low-cristobalite SiO₂(101) (single-silanol coverage: 4.9 nm⁻²), band of the O-H stretch of weakly hydrogen-bonded OH bonded to Si (the higher in wavenumber of 2 such; 2 modes per cell) at the reacting site before the step Ge-O-H* + HfCl4 → Ge-O-HfCl3* + HCl (earlier: GeCl4 binds at O-H and loses Cl as HCl, then H2O replaces the grafted group's Cl with OH, releasing HCl (three times)), 1.6 nm² cell
functional: GGA-PBEsol
remark: not checked against measurements
infrared intensity per cell for polarization perpendicular to the surface: 3.5 km/mol

amorphous Si₃N₄ slab bearing 4.3 NH₂ and 4.3 NH per square nanometer of surface, band of the rock of NH2 bonded to Si (mixed with the motion of the slab's own bonds; Si-N stretch of NH2 bonded to Si; the lower in wavenumber of 2 such; 4 modes per cell) at the reacting site before the step N-H* + HfCl4 → N-HfCl3* + HCl, 1.2 nm² cell
functional: r2SCAN+rVV10
remark: not checked against measurements; one small patch, and a learned potential made the glass
infrared intensity per cell for polarization perpendicular to the surface: 20 km/mol

Si(001)-(2×1) slab with the remaining surface sites passivated by chlorine, band of the Se-H stretch of weakly hydrogen-bonded SeH bonded to Si (one mode per cell) at the reacting site after the step H2Se(g) → SeH* + H* (at the two atoms of one dimer (bare Si and bare Si)), 2.4 nm² cell
functional: r2SCAN+rVV10
remark: not checked against measurements; the product may have lower forms
infrared intensity per cell for polarization perpendicular to the surface: 0.1 km/mol